DFT results

We ran r²SCAN on an O atom (bonded to 3 In and 1 Zn; 3.21 Å from the defect) at interstitial H (charge +1; as a hydroxyl; nearest metals Zn at 2.5 Å, In at 2.6 Å, In at 2.6 Å, In at 3.0 Å and Zn at 3.2 Å) in a-InZnO (In:Zn = 5:1) (remark: such values missed their lab check; a learned potential made the glass) and found that its oxygen-17 quadrupolar coupling C_Q is 2.27 MHz and its ηQ is 0.39.
We ran r²SCAN on an O atom (bonded to 3 In and 1 Zn; 2.70 Å from the defect) at interstitial H (charge -1; as H on metal; nearest metals Zn at 1.8 Å, In at 2.0 Å, In at 2.1 Å, Zn at 2.9 Å and Zn at 2.9 Å) in a-InZnO (In:Zn = 1:2) (remark: such values missed their lab check; a learned potential made the glass; usually not the lowest form at this charge; includes a lasting rearrangement of the glass) and found that its oxygen-17 quadrupolar coupling C_Q is 2.92 MHz and its ηQ is 0.80.
When an O atom (bonded to 1 In and 2 Ga; 2.71 Å from the defect) at interstitial H (charge +1; as a hydroxyl; nearest metals Ga at 2.4 Å, Ga at 2.5 Å, Ga at 2.9 Å, Ga at 2.9 Å and In at 3.4 Å) in a-In–Ga–Zn–O with cation ratio In:Ga:Zn = 2:3:1 is calculated with LAK on r²SCAN geometries (remark: such values missed their lab check; a learned potential made the glass), the oxygen-17 quadrupolar coupling C_Q is 4.46 MHz.
We ran LAK on r²SCAN geometries on an O atom (bonded to 4 Zn; 3.17 Å from the defect) at an O vacancy (charge +2; the missing O was bonded to 1 Ga and 2 Zn; nearest metals Ga at 1.8 Å, Zn at 2.1 Å, Zn at 2.5 Å, Zn at 3.2 Å and Zn at 3.6 Å) in a-GaZnO (Ga:Zn = 1:5) (remark: such values missed their lab check; a learned potential made the glass) and found that its oxygen-17 quadrupolar coupling C_Q is -1.49 MHz.
When an O atom (bonded to 1 In and 2 Ga at 1.83 to 2.19 Å) in a-InGaO (In:Ga = 1:5) (undefected host, quenched structure no. 6) is calculated with r²SCAN with semicore states (remark: such values missed their lab check; a learned potential made the glass), the oxygen-17 quadrupolar coupling C_Q is 5.89 MHz.
When an O atom (bonded to 1 In and 3 Zn at 1.89 to 2.10 Å) in a-InZnO (In:Zn = 1:3) (undefected host, quenched structure no. 7) is calculated with r²SCAN with semicore states (remark: such values missed their lab check; a learned potential made the glass), the oxygen-17 quadrupolar coupling C_Q is -3.83 MHz.
We ran LAK on r²SCAN geometries on an O atom (bonded to 2 In and 1 Zn; 3.51 Å from the defect) at an O vacancy (charge +2; the missing O was bonded to 2 Ga and 2 Zn; nearest metals Ga at 2.1 Å, Zn at 2.2 Å, Zn at 2.3 Å, Ga at 2.4 Å and In at 3.4 Å) in a-InGaZnO4 obtained at a quenching rate of 3 K ps⁻¹ (remark: such values missed their lab check; a learned potential made the glass) and found that its oxygen-17 quadrupolar coupling C_Q is 4.97 MHz.
We ran LAK on r²SCAN geometries on an O atom (neighbours Ga at 1.86 Å (which has 4 O), Ga at 2.08 Å (4 O), In at 2.13 Å (5 O), In at 2.47 Å (6 O); 2.46 Å from the defect) at an O vacancy (charge 0; the missing O was bonded to 1 In and 2 Ga; nearest metals In at 1.8 Å, Ga at 1.8 Å, Ga at 2.7 Å, Ga at 3.0 Å and In at 3.6 Å) in a-InGaO (In:Ga = 2:1) (remark: such values missed their lab check; a learned potential made the glass; the structure isn't a minimum in HSE06; it may ionize in a larger cell) and found that its oxygen-17 quadrupolar coupling C_Q is 3.66 MHz and its ηQ is 0.40.